First-principles data

1. MoPt2-type Pt₂W, -0.75% uniaxial deformation along [100]: EAM (force field) volume per atom 16.1 Å^3/atom